First-principles data

[r2SCAN meta-GGA] Sc2InGe2 [P4/mbm]: Sc 3d electron count per atom (filled states) = 1.9, barycentre of the filled part of the Sc 3d band referenced to the Fermi energy = -2.21 eV, In 5s electron count per atom (filled states) = 1.1, barycentre of the filled part of the In 5s band referenced to the Fermi energy = -6.47 eV, In 5p electron count per atom (filled states) = 2.2, barycentre of the filled part of the In 5p band referenced to the Fermi energy = -4.10 eV
[r2SCAN meta-GGA] CsRbCl2F8 [I-4]: Cs 5p electron count per atom (filled states) = 6.0, band center ε_5p − E_VBM of occupied Cs states = -5.77 eV, Rb 4p electron count per atom (filled states) = 6.0, band center ε_4p − E_VBM of occupied Rb states = -8.33 eV, Cl 3p electron count per atom (filled states) = 3.5, band center ε_3p − E_VBM of occupied Cl states = -4.67 eV
[r2SCAN meta-GGA] BaSrO2 [R-3m]: Ba 5p electron count per atom (filled states) = 5.9, band center ε_5p − E_VBM of occupied Ba states = -10.71 eV, O 2p electron count per atom (filled states) = 5.4, band center ε_2p − E_VBM of occupied O states = -0.69 eV
[r2SCAN meta-GGA] CuMn3Cr8S16 [R3m]: Cu 3d electron count per atom (filled states) = 9.6, barycentre of the filled part of the Cu 3d band referenced to the Fermi energy = -1.92 eV, Mn 3d electron count per atom (filled states) = 5.2, barycentre of the filled part of the Mn 3d band referenced to the Fermi energy = -3.23 eV, Cr 3d electron count per atom (filled states) = 4.7, barycentre of the filled part of the Cr 3d band referenced to the Fermi energy = -2.39 eV
[r2SCAN meta-GGA] ScGa2Al [P4/mmm]: Al 3p electron count per atom (filled states) = 2.0, barycentre of the filled part of the Al 3p band referenced to the Fermi energy = -4.10 eV
[r2SCAN+U] Eu2Cu(SO4)2(TeO3)2 [P-1]: Eu 5d electron count per atom (filled states) = 1.1, band center ε_5d − E_VBM of occupied Eu states = -3.73 eV, Eu 4f electron count per atom (filled states) = 6.2, band center ε_4f − E_VBM of occupied Eu states = -1.16 eV, Cu 3d electron count per atom (filled states) = 9.2, band center ε_3d − E_VBM of occupied Cu states = -3.05 eV
[r2SCAN+rVV10] Gd3NpO4Br4 [Amm2]: Gd 5d electron count per atom (filled states) = 1.2, band center ε_5d − E_VBM of occupied Gd states = -5.11 eV, Gd 4f electron count per atom (filled states) = 7.1, band center ε_4f − E_VBM of occupied Gd states = -5.36 eV, Np 6d electron count per atom (filled states) = 1.3, band center ε_6d − E_VBM of occupied Np states = -5.12 eV
[r2SCAN meta-GGA] Ni3InSn5 [P6/mmm]: Ni 3d electron count per atom (filled states) = 8.9, barycentre of the filled part of the Ni 3d band referenced to the Fermi energy = -2.05 eV, In 5s electron count per atom (filled states) = 1.6, barycentre of the filled part of the In 5s band referenced to the Fermi energy = -4.25 eV, In 5p electron count per atom (filled states) = 1.4, barycentre of the filled part of the In 5p band referenced to the Fermi energy = -4.02 eV
[r2SCAN meta-GGA] Y2AlSnC [P4/mmm]: Y 4d electron count per atom (filled states) = 2.1, barycentre of the filled part of the Y 4d band referenced to the Fermi energy = -3.03 eV, Al 3p electron count per atom (filled states) = 1.8, Sn 5s electron count per atom (filled states) = 1.3, barycentre of the filled part of the Sn 5s band referenced to the Fermi energy = -7.92 eV, Sn 5p electron count per atom (filled states) = 3.0
[r2SCAN+rVV10] Rb3BiU3Se8 [R-3m]: U 5f electron count per atom (filled states) = 3.0, barycentre of the filled part of the U 5f band referenced to the Fermi energy = -0.78 eV, Se 4p electron count per atom (filled states) = 4.6, barycentre of the filled part of the Se 4p band referenced to the Fermi energy = -3.23 eV
[r2SCAN+rVV10] Fr2AuSbCl6 [Fm-3m]: Au 5d electron count per atom (filled states) = 9.7, band center ε_5d − E_VBM of occupied Au states = -2.95 eV, Sb 5s electron count per atom (filled states) = 1.9, band center ε_5s − E_VBM of occupied Sb states = -8.62 eV, Sb 5p electron count per atom (filled states) = 2.0, Cl 3p electron count per atom (filled states) = 5.5
[r2SCAN meta-GGA] ZrCu6Ga6 [Immm]: Ga 4p electron count per atom (filled states) = 2.4, barycentre of the filled part of the Ga 4p band referenced to the Fermi energy = -3.96 eV
[r2SCAN meta-GGA] CaMgIn2 [Pnma]: In 5s electron count per atom (filled states) = 1.3, barycentre of the filled part of the In 5s band referenced to the Fermi energy = -5.83 eV, In 5p electron count per atom (filled states) = 2.8, barycentre of the filled part of the In 5p band referenced to the Fermi energy = -2.57 eV
[r2SCAN+rVV10] C26H32N2O8 [P-1]: C 2p electron count per atom (filled states) = 2.7, band center ε_2p − E_VBM of occupied C states = -4.63 eV, H 1s electron count per atom (filled states) = 0.7, band center ε_1s − E_VBM of occupied H states = -5.27 eV, O 2p electron count per atom (filled states) = 4.7, band center ε_2p − E_VBM of occupied O states = -3.95 eV
[r2SCAN meta-GGA] Dy3NiAlS7 [P6_3]: Dy 5d electron count per atom (filled states) = 1.8, Ni 3d electron count per atom (filled states) = 8.5, band center ε_3d − E_VBM of occupied Ni states = -2.24 eV, Al 3p electron count per atom (filled states) = 1.6, S 3p electron count per atom (filled states) = 4.8, band center ε_3p − E_VBM of occupied S states = -2.52 eV
[r2SCAN+rVV10] Cs2LiSnBr5 [Cmc21]: Cs 5p electron count per atom (filled states) = 6.0, band center ε_5p − E_VBM of occupied Cs states = -7.20 eV, Sn 5s electron count per atom (filled states) = 2.0, band center ε_5s − E_VBM of occupied Sn states = -4.84 eV, Sn 5p electron count per atom (filled states) = 1.4, Br 4p electron count per atom (filled states) = 5.6
[r2SCAN+rVV10] CsGeTaSe5 [P-1]: Se 4p electron count per atom (filled states) = 4.5, band center ε_4p − E_VBM of occupied Se states = -2.15 eV
[r2SCAN meta-GGA] LiLa3SnS7 [P63]: La 5d electron count per atom (filled states) = 1.7, La 4f electron count per atom (filled states) = 0.2, band center ε_4f − E_VBM of occupied La states = -1.32 eV, Sn 5s electron count per atom (filled states) = 1.1, band center ε_5s − E_VBM of occupied Sn states = -8.28 eV, Sn 5p electron count per atom (filled states) = 2.0
[r2SCAN meta-GGA] YCuSn [Pnma]: Sn 5p electron count per atom (filled states) = 3.4, barycentre of the filled part of the Sn 5p band referenced to the Fermi energy = -2.70 eV
[r2SCAN meta-GGA] ZnIn3 [P4/mmm]: Zn 3d electron count per atom (filled states) = 10, barycentre of the filled part of the Zn 3d band referenced to the Fermi energy = -7.67 eV, In 5s electron count per atom (filled states) = 1.4, barycentre of the filled part of the In 5s band referenced to the Fermi energy = -4.70 eV, In 5p electron count per atom (filled states) = 2.0, barycentre of the filled part of the In 5p band referenced to the Fermi energy = -3.69 eV
[r2SCAN meta-GGA] BaPd2Al2 [I4/mmm]: Ba 5p electron count per atom (filled states) = 6.0, barycentre of the filled part of the Ba 5p band referenced to the Fermi energy = -13.47 eV, Pd 4d electron count per atom (filled states) = 9.4, barycentre of the filled part of the Pd 4d band referenced to the Fermi energy = -3.54 eV, Al 3p electron count per atom (filled states) = 2.1, barycentre of the filled part of the Al 3p band referenced to the Fermi energy = -3.19 eV
[r2SCAN+rVV10] Ca3Pa2MgAs6 [C2/m]: Pa 6d electron count per atom (filled states) = 3.0, Pa 5f electron count per atom (filled states) = 1.6, band center ε_5f − E_VBM of occupied Pa states = -0.63 eV, As 4s electron count per atom (filled states) = 1.6, band center ε_4s − E_VBM of occupied As states = -9.39 eV, As 4p electron count per atom (filled states) = 4.1
[r2SCAN meta-GGA] Ti2Ge [Pnma]: Ti 3d electron count per atom (filled states) = 2.9, barycentre of the filled part of the Ti 3d band referenced to the Fermi energy = -1.51 eV, Ge 4s electron count per atom (filled states) = 1.4, barycentre of the filled part of the Ge 4s band referenced to the Fermi energy = -9.12 eV, Ge 4p electron count per atom (filled states) = 3.3, barycentre of the filled part of the Ge 4p band referenced to the Fermi energy = -3.01 eV
[r2SCAN meta-GGA] Zr3CoNi [C2/m]: Zr 4d electron count per atom (filled states) = 3.1, barycentre of the filled part of the Zr 4d band referenced to the Fermi energy = -1.99 eV, Co 3d electron count per atom (filled states) = 7.9, barycentre of the filled part of the Co 3d band referenced to the Fermi energy = -2.08 eV, Ni 3d electron count per atom (filled states) = 8.8, barycentre of the filled part of the Ni 3d band referenced to the Fermi energy = -2.47 eV